Simulation summary

Calculations on Ba2WO2N2 (C2/m) with r²SCAN yield a compression modulus of 72 GPa.

Calculations on Th2CAs (R-3m, No. 166) with r2SCAN+rVV10 yield a magnetization M of 0.00 μB per atom.

With r2SCAN+rVV10, we obtain for a Eu3IrC4(100) slab (C2/m, No. 12) a work function φ of 2.05 eV.

With r²SCAN, we obtain for TlGd9O14 (R3m, No. 160) a magnetization M of 0.00 μB per atom.